crystal	symmetry	case	lab value	method	remark	result
Mg7S3Te4	Imm2	-	-	r²SCAN	-	volume 28.5 Å³ per atom
Mg2Si2PSbAs2	C2	-3% biaxial strain in the (001) plane	-	r²SCAN	-	energy relative to the unstrained cell 15.66 meV/atom; mean in-plane stress, positive in tension -3.501 GPa
KAlSnO4	I-4	-	-	r2SCAN+D3(BJ)-ATM	-	volume 17.3 Å³ per atom
PtAlPb	F-43m	-	-	r²SCAN	-	density 11.22 g/cm³; mean distance to the nearest neighbour 2.742 Å; lattice constant a 6.333 Å; mean distance from the Pb site to its 4 nearest neighbours 2.742 Å
Ag2ZnSiS4	Pc	-	-	r2SCAN+D3(BJ)-ATM	doubtful: it includes the strain energy of another functional's geometry	energy of formation -0.67 eV per atom
Cu2CdSnSSe3	Cm	-	-	r2SCAN+rVV10	-	volume 23.3 Å³ per atom
NiB (nickel monoboride)	P63/mmc	-	NiB (Cmcm): band gap = 0 eV (metallic, no gap)	PBEsol+SOC	-	calculated band gap 0.00 eV
YSc2AlN4	R-3m	-	-	r²SCAN	-	calculated smallest direct gap 1.680 eV
Mo2CuAl	I4/mmm	-	-	r²SCAN	-	resistivity times mean free path, ρλ (in the basal plane) 7.560 10⁻¹⁶ Ω m²; resistivity times mean free path, ρλ (along c) 14.56 10⁻¹⁶ Ω m²
ordered InSi0.5Ge0.5O3	P31m	-	-	GGA-PBEsol	-	longitudinal speed of sound in a polycrystal 5.950 km/s; transverse speed of sound in a polycrystal 3.109 km/s; elastic Debye temperature 428.2 K
In2GaP2As	I-4m2	-1.5% (001) biaxial strain	-	GGA-PBEsol	-	calculated smallest direct gap 0.411 eV
ordered Mn2RuAl1.5Ga1.5	I4/mmm	-	-	PET-OMat-S (machine-learned potential)	doubtful: the cell and its end members may not have kept one structure	energy of mixing from Mn2RuAl3 and Mn2RuGa3 in the P4/mmm structure 6.365 meV/atom
ordered Sn0.5Ge0.5S2	Pc	-	-	DD-PBE0	-	calculated band gap 3.33 eV
ordered Ba0.5Sr0.5O	P4/mmm	-	-	GGA-PBEsol	-	highest zone-centre vibration of the computed cell 274.0 cm⁻¹
Ca3NiAl3Si2	P-62m	-	-	GGA-PBEsol	-	resistivity at 300 K 33.3 μΩ cm
HfTiSi2O8	C222	-2.25% uniaxial strain along [010], other dimensions held	-	r²SCAN	-	mean distance to the nearest neighbour 1.797 Å; shortest distance from Hf to its first shell of neighbours 1.984 Å; longest distance from Hf to its first shell of neighbours 2.097 Å